ZrTiNbN3 (P3m1) by MACE-MPA-0 (machine-learned potential) (remark: without LO-TO splitting) -> maximum zone-center phonon frequency (no LO-TO splitting) 498 cm-1
cubic CsPbCl3 (#221) by HSE06@PBE -> calculated band gap 2.77 eV
orthorhombic HgIn2Te4 (#42) by revTPSS -> calculated band gap 0.62 eV [expt.: HgIn2Te4 (defect chalcopyrite, I-4): band gap 0.86 eV (298 K, structure assignment uncertain)]
trigonal ordered GaSe0.75S0.25 (#156), biaxially strained by -2% in the (0001) plane by PBE+D3(BJ) -> unit cell dimension a 3.663 angstrom, cell length c 15.93 angstrom, crystal density 4.916 g/cm³, average nearest-neighbor distance ⟨d_NN⟩ 2.430 angstrom, shortest Ga nearest-neighbour distance 2.372 angstrom, maximum first-shell bond length around gallium 2.453 angstrom
Mg4As2O9 (P-3c1) by HSE06 -> calculated minimum direct energy gap 4.936 eV
cubic perovskite SrTiO3, biaxially strained by +1.5% in the (001) plane by GGA-PBEsol -> strain energy per atom 5.846 meV/atom, mean in-plane stress (negative in compression) 5.414 GPa
orthorhombic ordered Ge0.25Sn0.75O2 (#47) by PW91 -> volume 12.3 Å^3/atom
trigonal ordered Ge0.25Si0.75 (#156), biaxially strained by +3% in the (0001) plane by GW (G0W0 from PBE) -> calculated minimum direct energy gap 0.621 eV
trigonal RuS2 (#164) by r²SCAN -> net magnetization 0.43 Bohr magnetons per atom
tetragonal Sr2BiH (#123) by GGA-PBE (remark: without LO-TO splitting) -> maximum zone-center phonon frequency (no LO-TO splitting) 591 cm-1
lonsdaleite (C) (#194) by MACE-MPA-0 (machine-learned potential) -> bulk modulus B_0 413 GPa [expt.: C (diamond, Fd-3m): bulk modulus 443 GPa (298 K)]
2H-Si0.5Ge0.5 by optB88-vdW -> volume 22.2 Å^3/atom
orthorhombic ordered W0.5Mo0.5Te2 (#51), under uniaxial strain of -1% in the [001] direction by rVV10 (remark: without LO-TO splitting) -> maximum zone-center phonon frequency (no LO-TO splitting) 266 cm-1
trigonal ordered Sc0.5Al0.5N (#164), biaxially strained by +0.75% in the (0001) plane by GGA-PBEsol -> wavenumber of the lowest-lying optical phonon at the Brillouin zone centre (negative if imaginary) 123.4 cm-1
rhombohedral AgCrTe2 (#160), biaxially strained by +3% in the (0001) plane by SevenNet-l3i5 (machine-learned potential) -> volume 27.5 Å^3/atom
cubic Hf4CoIr3Sb4 (#215) by LAK -> calculated minimum direct energy gap 1.458 eV
orthorhombic Sc2AlN3 (#71) by r²SCAN -> harmonic average of the effective mass of holes over crystal directions 0.418 mₑ
tetragonal Sr2InVO6 (#123) by PET-OMAD-S (machine-learned potential) -> wavenumber of the lowest-lying optical phonon at the Brillouin zone centre (negative if imaginary) -392.9 cm-1
tetragonal LuAgS2 (#141), biaxially strained by +0.8% in the (100) plane by PET-OMat-S (machine-learned potential) -> strain energy per atom 0.418 meV/atom, mean in-plane stress (negative in compression) 0.679 GPa
rhombohedral Ti2Si3C5 (#160) by GGA-PBE (remark: doubtful) -> mean electronic dielectric constant ε_∞ 12.63, long-wavelength refractive index n_∞ averaged over polarisation directions 3.555
cubic MnTe2 (#205) by rev-vdW-DF2 -> calculated band gap 0.00 eV
monoclinic CoNi3GeSi3 (#6) by LDA -> unit cell dimension a 5.176 angstrom, lattice constant b 3.224 angstrom, cell length c 5.649 angstrom, crystal density 6.903 g/cm³, average nearest-neighbor distance ⟨d_NN⟩ 2.255 angstrom, interaxial angle β in the conventional cell 90.21 deg
rhombohedral TiW4 (#166) by GGA-PBEsol -> DOS near E_F (about ±0.2 eV) 0.430 states/eV per atom
CdMnSSe (Cm) by GGA-PBEsol -> volume 24.1 Å^3/atom